Formula	System	Functional	Remark	Result
Mo(CO)₆/H(1 ML, fcc)/Co(0001)	coverage 1.19 per nm², intact	vdW-DF2	not checked against measurements	electronic adsorption energy ΔE_ads, exothermic negative -0.39 eV
Sr-doped antipolar orthorhombic Pbca HfO₂ with 3.12% Sr on the cation sites and 1.56% charge-compensating O vacancies on the O sites	stress-free, one quasi-random Hf31SrO63 cell	r2SCAN+rVV10	-	effective coordination number of Sr 6.3; mean Sr bond length 2.458 angstrom; effective coordination number of Hf 6.7; mean Hf bond length 2.129 angstrom; effective coordination number of O 3.4; mean O bond length 2.129 angstrom
aminated monoclinic HfO2(001), with 3.8 bridging NH2 and 3.8 bridging OH per nm²	O atom (in C2H3O2; bonded to C, and to 2 Hf of the surface) of reacted acetic acid (split into C2H3O2 (on Hf) and H (on N)), coverage 0.95 per nm²	PBEsol ΔSCF on r2SCAN+rVV10 geometries	its lab check passed, but had no case like this; the surface is metastable, as it has a lower form; other products may be lower	O 1s BE (vs. E_vac of the adsorbate-free surface, one-point calibration to experiment) 536.48 eV; EB(O 1s) − EB(substrate O 1s) 1.66 eV
gas-phase reaction SiH3(NMe2) → SiH3 + NMe2	-	ωB97M-V//PBE0-D3(BJ)	not checked against measurements	ΔH_diss(298 K) of the bond 377.5 kJ mol⁻¹; reaction Gibbs energy, ΔrG, at T = 298 K and p = 1 bar 327 kJ mol⁻¹; reaction Gibbs energy, ΔrG, at T = 500 K and p = 1 bar 293 kJ mol⁻¹; reaction Gibbs energy, ΔrG, at T = 700 K and p = 1 bar 259 kJ mol⁻¹